crystal, space group, case, functional, remark, result
polar orthorhombic HfO2 (space group 29) with cation-site Y at 6.25% and compensating O vacancies on 1.56% of the O sublattice, -, "(001) film at 0% biaxial strain, one quasi-random Hf30Y2O63 cell, uniform polarization reversal with oxygen crossing the cation planes, through Pbcm", r2SCAN+rVV10, -, volume per cation site at the transition state 32.80 Å³; calculated band gap Eg (at the transition state) 3.83 eV
antipolar orthorhombic Pbca HfO2 with cation fractions of 6.25% strontium and 6.25% molybdenum, -, "stress-free, one quasi-random Hf28Sr2Mo2O64 cell", DFT (PBEsol), not checked against measurements, energy relative to the polar orthorhombic Pca2_1 phase -11.6 meV per formula unit
bare InP(110), -, "N atom (bonded to P and 3 In of the surface) of reacted NF3 (split into N (on In and P), 2 × F (on P) and F (on In)), coverage 0.68 per nm²", HSE06 ΔSCF on r2SCAN+rVV10 geometries, "its lab check passed, but had no case like this; other products may be lower", "EB(N 1s) (adsorbate-free surface E_vac = 0, calibrated to one experimental line) 402.13 eV"
a-Ga-Zn-O (cation ratio Ga:Zn = 1:1), -, "Zn atom (bonded to 5 O; to 4 O without the defect; 3.96 Å from the defect) at an O vacancy holding two H (charge 0; as two H on metals; the missing O was bonded to 2 Ga and 1 Zn; nearest metals Ga at 1.8 Å, Ga at 2.1 Å, Zn at 2.1 Å, Ga at 3.5 Å and Zn at 3.7 Å)", r2SCAN meta-GGA, not checked against measurements; a learned potential made the glass; with the core hole its sign may differ, initial-state Zn 1s core-level shift (CLS) from the mean Zn binding energy in the defect-free film 0.34 eV; initial-state Zn 1s core-level binding energy shift relative to the same atom in the defect-free structure -0.07 eV
"Pt(MeCp)Me3 adsorbed on Ge(100)-(2×1), with one OH and one H on each dimer, and every OH on the same side of the row", -, "coverage 0.78 per nm², intact", r2SCAN+rVV10, not checked against measurements, Ead (negative values indicate attraction to the surface) -0.70 eV
"silylated SiO2 (α-cristobalite, (101) face) with 2.4 –OSi(CH₃)₃ and 2.4 residual OH per nm²", -, "B atom (in BH3; bonded to 3 H, and to C and Si of the surface) of reacted BH3 (turned into CH6B (with CH3 from the slab, on Si)), coverage 0.61 per nm²", PBEsol ΔSCF on r2SCAN+rVV10 geometries, "its lab check passed, but had no case like this; one of several forms of this termination; other products may be lower", "EB(B 1s) (adsorbate-free surface E_vac = 0, calibrated to one experimental line) 194.25 eV"
gaseous Fe(CO)4(PF3), -, name: tetracarbonyl(trifluorophosphine)iron, binary-encounter-Bethe (BEB) theory on G0W0 levels//ωB97X-D3(BJ), not checked against measurements, maximum total ionisation cross section by electron impact 21.1 Å²; electron energy at the peak of the ionisation cross section 104 eV
freestanding (100)-oriented antipolar Pbca HfO2 thin film with a thickness of 6 cation layers, -, "indexed on a 10.0 × 5.2 × 5.0 Å cell, with 1 HCl taken up on each face per 26 Å² cell", HSE06 on r2SCAN+rVV10 geometries, not checked against measurements; the bare film is only metastable; sensitive to the arrangement of H, "ΔIP vs. bare film (bulk VBM reference, mean of both surfaces) 0.72 eV"
"aqueous reaction Si(NH2)F2-NHSiH3 + HF + HCl (Si–N cleavage, silicon nitride cluster model)", -, "3 further explicit waters, etchant at 1 mol/L, its parts already together, associative path", ωB97M-V/SMD//B3LYP-D4, this method missed its lab check, electronic energy of the adduct (third intermediate) referenced to the infinitely separated reactants -209.5 kJ mol⁻¹; electronic energy of the fourth transition state relative to the separated reactants (Si-N breaks and H transfer) -133.6 kJ/mol; electronic energy change from the isolated reactants to the product complex -196.5 kJ mol⁻¹
reaction HI* → H* + I* on Al-terminated γ-TiAl(110) precovered with 7.3 I per nm², -, 1.37 nm² cell, rev-vdW-DF2, this method missed its lab check on clean surfaces' barriers; the layer has a lower arrangement that the search missed; the surface itself rearranges; counts from the reactant's rearranged layer; the search may have missed a lower arrangement of the layer; may include a further rebuilding of the surface, "Ea,app (from the gas-phase reactant) 0.14 eV"
Ni3Si, Pm-3m, "Cr migration by the vacancy mechanism, on Ni's site, paired with a vacancy of Ni", PBEsol on r2SCAN geometries, the same calculation in r2SCAN missed its lab check; an upper bound, Q at fixed vacancy concentration 1.03 eV
4H-silicon carbide, P63mc, "Mg–F complex (Mg(Si)–F(C)), 4H polytype, charge 0, spin 1/2, on the hexagonal site of C and the quasi-cubic site of Si, about C1 symmetry, nucleus: Mg with 1 F at 2.06 Å and 3 C at 2.06 to 2.07 Å, part of the defect, 3.26 Å from the atom with the most spin", HSE06 hybrid DFT, this charge is never the stable one, ²⁵Mg nuclear quadrupole coupling constant 22.2 MHz; quadrupole asymmetry parameter 0.09; atomic spin population (Voronoi partitioning) 0.029 electrons; PAW-sphere p spin population of the atom 0.003 electrons; d-orbital spin population in the atom's PAW sphere 0.001 electrons
outward migration of carbon at the aluminum-terminated θ-CuAl2(001) surface, -, "1.4 C atoms/nm², from its most stable site up to 2.15 Å deep to that on the surface", RPBE on rescaled rev-vdW-DF2 geometries, "not checked against measurements; a lower minimum on the inner side makes the barrier from there higher; the highest saddle may be that of a move along the surface; not the effective barrier, as the route passes a lower minimum that would trap the atom", "energy of the saddle point relative to the starting site, without zero-point energy 0.60 eV"
interstitial H near the interface of SiO2 on relaxed Si0.25Ge0.75(001), -, "1.2 Å into the amorphous SiO2 from interface 2, bonded to 1 Ge at charge +1, bonded to 1 Si at charge -1", HSE06 hybrid DFT, one site in one model; a metastable level; its rebonding leaves an atom further out short of a bond; this method missed its lab check; includes rebonding, defect level above the Si0.25Ge0.75 VBM for a change of charge from +1 to 0 with atoms frozen in the initial-state geometry 0.63 eV; energy gained by relaxing the defect in charge state 0 from the geometry of charge state +1 0.37 eV; defect level above the Si0.25Ge0.75 VBM for a change of charge from 0 to +1 with atoms frozen in the initial-state geometry -0.19 eV; energy gained by relaxing the defect in charge state +1 from the geometry of charge state 0 0.44 eV; ΔQ between the relaxed geometries of charge states +1 and 0 5.1 amu^½ Å
hcp-Ru STGB (11-24)[1-100] with Ni solute, -, "substituting for Ru 2.6 Å from the boundary plane, one solute atom per 0.65 nm²", r2SCAN meta-GGA, this method missed its lab check, E_seg relative to a substitutional site in bulk Ru (negative if bound) -0.05 eV
SiGe (F-43m) with Mn on 1.56% of the Ge sites (3.7×10²⁰ cm⁻³), -, "ordered alloy, periodic array of neutral dopants, at the undoped r2SCAN lattice, no spin-orbit coupling", TASK on r2SCAN geometries, not checked against measurements; its carriers are neither clearly free nor bound; the valence band edge is ill-defined, "mean position of the minority-spin Mn d resonance in the conduction band with respect to the valence band top 1.89 eV; lower band edge of the minority-spin Mn d states inside the conduction band, above EV 1.36 eV; top of the minority-spin-channel Mn d band inside the conduction band, referenced to the VBM 2.34 eV; occupied fraction of the Mn d-derived minority-spin level inside the conduction band 0.0 %; Mn weight of the minority-spin Mn d level in the CB 40 %"
a-InGaZnO (In:Ga:Zn = 2:1:2), -, "O atom (bonded to 2 In and 2 Zn at 1.94 to 2.17 Å), defect-free, quenched sample 5", r2SCAN with semicore states, such values missed their lab check; a learned potential made the glass, C_Q (e²qQ/h) of ¹⁷O -1.88 MHz
reaction H2O2 + Ge(GeH3)(OGeH3)3 → H2O + Ge(OGeH3)4 in aqueous solution, -, "undissociated molecules at 1 mol/L in pure water, no explicit solvent", LC-ωPBE-D3(BJ)/SMD//B3LYP-D4, checked against only a few measurements, ΔrG(25 °C) -368.2 kJ mol⁻¹
a-In-Ga-O (cation ratio In:Ga = 1:2), -, "O atom (bonded to 2 In and 1 Ga; 3.03 Å from the defect) at an O vacancy holding two H (charge 0; as two H on metals; the missing O was bonded to 2 In and 1 Ga; nearest metals Ga at 1.9 Å, Ga at 2.7 Å, In at 2.9 Å, Ga at 3.2 Å and In at 3.3 Å)", r2SCAN meta-GGA, not checked against measurements; a learned potential made the glass; with the core hole its sign may differ, initial-state O 1s core-level shift (CLS) from the mean O binding energy in the defect-free film -0.55 eV; initial-state O 1s core-level binding energy shift relative to the same atom in the defect-free structure -0.04 eV
Al(CH3)2ClI* → Al(CH3)2Cl* + I* step on Al-terminated D0₂₃-ZrAl3(110), -, -, r2SCAN+rVV10//rev-vdW-DF2, this method puts whole depositions too far uphill, energy of reaction with all species adsorbed separately -0.68 eV
a-HfO2/a-InGaZnO4 stack, -, Hf atom (bonded to 6 O at 2.00 to 2.37 Å; 2.3 Å from the defect's centre; 3.6 Å into the amorphous HfO2 from the interface) at an O vacancy with added 2 H (charge +4; 5.3 Å into the amorphous HfO2 from the interface) in a stack, PBEsol ΔSCF on HSE06 geometries, atoms' shifts narrowly missed their lab check; one small model of the interface; includes a wider rearrangement of the stack; the passivant doesn't stay bonded at the defect; the frozen core made Hf's shifts 21% too large in test molecules, "Hf 4f binding energy shift with respect to the same atom without the defect 0.32 eV; Hf 4f ΔBE, initial-state part (with defect minus without, same atom) 0.23 eV; Hf 4f ΔBE, final-state part (with defect minus without, same atom) 0.09 eV"
cubic Mo (molybdenum), Im-3m, "cleavage along a (100) plane doped with Ti at Mo sites, 2.52 Ti per nm² or 1 per 4 primitive cells of the plane, neutral cell, cut between atomic planes 1.58 Å apart", r2SCAN+rVV10 on r2SCAN geometries, the same calculation in r2SCAN missed its lab check; r2SCAN probably overstates the clean faces' magnetism, "segregation energy per Ti atom from the bulk to the relaxed fracture surface (negative for an embrittler) -0.10 eV; relaxed (W_sep − W_sep,pure)/W_sep,pure -0.6 %"
anatase TiO2 (I41/amd) doped with Sn on 6.25% of the Ti sites (1.8×10²¹ cm⁻³), -, "periodic array of neutral dopants, at the undoped r2SCAN lattice, no spin-orbit coupling", r2SCAN meta-GGA, not checked against measurements, "electron–dopant coupling strength (RMS matrix element × cell volume, Δk = 0.66 Å⁻¹, 0.12 eV from the CB edge) 55 eV Å³"
cubic AlN (aluminum nitride), F-43m, "in tension along [100], other stresses relaxed", r2SCAN meta-GGA, past the first instability in r2SCAN, elastic strain energy per atom under a tensile strain of 37.5% 1137.6 meV per atom; elastic strain energy per atom under a tensile strain of 40% 1280.1 meV per atom; elastic strain energy per atom under a tensile strain of 42.5% 1425.9 meV per atom; elastic strain energy per atom under a tensile strain of 45% 1573.8 meV per atom; elastic strain energy per atom under a tensile strain of 47.5% 1722.8 meV per atom; elastic strain energy per atom under a tensile strain of 50% 1871.6 meV per atom